Simulation summary

| compound | case | theory | result |
|---|---|---|---|
| a 2-atom Sn cluster on Co(0001) | lowest heaped or upright form | RPBE | shortest Sn-Sn distance within the cluster 2.77 Å; shortest distance to a surface Co atom 2.58 Å; net Bader charge on the cluster 0.19 e; net Hirshfeld spin moment on the cluster 1.1 μB; adhesion energy against the free cluster frozen in this shape (positive if bound) 2.50 eV |
| 5-atom tin nucleus on the surface of monolayer WSe2 | lowest in energy among the flat-lying isomers | r²SCAN+rVV10 | shortest Sn-Sn distance within the cluster 2.82 Å; shortest distance to a surface Se atom 3.17 Å; net Bader charge on the cluster 0.24 e; net Hirshfeld spin moment on the cluster 1.7 μB; adhesion energy against the free cluster frozen in this shape (positive if bound) 1.00 eV |